First-principles data

Q: What does PBEsol give for Sn2PbSrO6 (Imm2, orthorhombic)?
A: The electron effective mass is 0.58 m_0.

Task: estimate the PBEsol result for Cd5MgS6 (R3, rhombohedral) (lattice parameters set to MgCd5Se6 values).
Answer: minimum optical phonon frequency ω_min at the Γ point (imaginary modes negative) 52.37 cm^-1

Task: estimate the PBEsol result for VNb2 (Cmmm).
Answer: minimum optical phonon frequency ω_min at the Γ point (imaginary modes negative) 118.3 cm^-1

Q: What does LDA give for ordered ZrTiSi0.25Ge0.75 (I4mm, tetragonal)?
A: The electronic density of states near the Fermi level (within about 0.4 eV) is 0.821 states/eV per atom.

Q: What does HSE06 give for Al2CdSeTe3 (P1, triclinic)?
A: The calculated bandgap energy is 2.50 eV.

Q: What does r²SCAN give for W2TaN3 (R32, rhombohedral)?
A: The polycrystalline longitudinal sound velocity is 6.431 km/s, the shear sound speed (polycrystalline) is 3.548 km/s and the Debye temperature Θ_D from the average sound velocity is 538.7 K.

Q: What does PBEsol give for AgBaO2 (Cmmm, orthorhombic)?
A: The heat of formation is -1.42 eV atom⁻¹.

Q: What does HSE06 give for ordered In0.2Ga0.2Al0.6As (Imm2, orthorhombic)?
A: The calculated minimum direct energy gap is 1.804 eV, the hole effective mass m_h* harmonically averaged over directions is 0.217 m_0, the G_Hill is 41.23 GPa, the isotropic Young's modulus in the Voigt–Reuss–Hill (VRH) scheme is 103.7 GPa, the Poisson's ratio (Hill) is 0.257 and the Vickers hardness (empirical model) is 6.226 GPa.